Simulation summary

crystal	space group	theory	ε1 at 633 nm	imaginary relative permittivity (2nk) at 633 nm
LaNiO3	I4/mcm	r²SCAN+U	1.3	3.5
SnZn2Sc2	P4/mbm, No. 127	r²SCAN	-0.29	23
LaZn3Ti4O12	Im-3	r²SCAN+U	5.2	0.03
Y3ZnN	Pnma	r²SCAN	4.1	14
CuPt5Pd6	Cmmm, No. 65	r²SCAN	-21	20
La2YSb3	Immm	r²SCAN+rVV10	9.3	9.9
Ca3Pd9B2Bi	P-3m1, No. 164	r²SCAN	-4.9	17
Zn4Au3Ag	R-3m, No. 166	r²SCAN	-11	8.5
Al7C3N3	P63mc	r²SCAN	5.6	0.37
In2Ag5Mg	I4/mmm, No. 139	r²SCAN	-21	9.3
SnPdRh	Pnma, No. 62	r²SCAN	-3.0	17
TlLu3N	Pm-3m, No. 221	r²SCAN	7.5	28